Calculated properties

Within PW91, Mn2ZnS4 (Fd-3m) (remark: doubtful: it includes the strain energy of another functional's geometry) is found to have an enthalpy of formation of -0.63 eV per atom.
A sheet of BAs (P3m1) (3 layers) was studied in DFT-LDA, where its electron affinity (EA) equals 4.48 eV.
Within r2SCAN meta-GGA, a (100) film of SiO2 (about 13 Å thick, with S for the outermost O) is found to have an E_vac − E_VBM of 4.53 eV.
Within DFT (PBEsol), platinum (Pt) (Fm-3m) is found to have a density of electronic states g(E) within roughly 0.2 eV on either side of the Fermi level of 1.882 states/eV per atom and a mean magnitude of the group velocity on the Fermi surface of 4.102 10⁵ m/s.